First-principles data

[DFT-r2SCAN] Y5Sb4S [No. 12]: heat of formation = -1.55 eV per atom
[DFT-HSE06] TiTaN3 [No. 62]: mean atomic volume = 9.5 Å^3/atom
[DFT-r2SCAN] CdBeSe2 [No. 33]: heat of formation = -0.83 eV per atom
[DFT-r2SCAN] SrGe(BO3)2 [No. 148]: calculated bandgap = 5.32 eV